## monoclinic hafnia, Si_{Hf}–C_{O} center, net charge +2, oxygen site of coordination number 3, defect symmetry C1
r2SCAN meta-GGA results
average C–O bond length over 2 bonds to the defect C: 1.457 angstrom
average Si–O bond length over 2 bonds to the defect Si: 1.748 angstrom
total magnetic moment (spin contribution): 0 μ_B

## α-aluminum oxide, C_{O}–C_{Al} center, defect charge +3, C1 point symmetry
HSE06 at r2SCAN's lattice results
remark: the structure may be metastable in r2SCAN
average C–O bond length (2 bonds) for the defect C atom closer to its nearest O: 1.394 angstrom
⟨d(C–O)⟩ (2 neighbors, defect C with the larger minimum C–O distance): 1.475 angstrom

## baddeleyite (zirconium dioxide), Si_{Zr}–C_{O} center, net charge +2, oxygen site of coordination number 3, defect symmetry C1
HSE06 at r2SCAN's lattice results
average C–O bond length over 2 bonds to the defect C: 1.431 angstrom
average Si–O bond length over 2 bonds to the defect Si: 1.738 angstrom

## HfZrO4 (Pc), C on O's site, polar orthorhombic phase, Hf and Zr in alternate (001) planes, charge +2, at a 4-fold site of O, C1 symmetry
HSE06 at r2SCAN's lattice results
average C–O bond length over 2 bonds to the defect C: 1.470 angstrom

## alpha-quartz SiO2 (P3221), C on Si's site next to interstitial Li, charge 0, C1 symmetry
r2SCAN meta-GGA results
average C–O bond length over 2 bonds to the defect C: 1.346 angstrom
total magnetic moment (spin contribution): 1 μ_B

## bixbyite indium(III) oxide (Ia-3, No. 206), C_{O}–C_{O} center, defect charge +4, C1 point symmetry
HSE06 at r2SCAN's lattice results
remark: further local modes may be missing
d_avg(C–O) for the defect C nearest to O (2 O neighbors): 1.327 angstrom
d(C–C) at the defect: 1.381 angstrom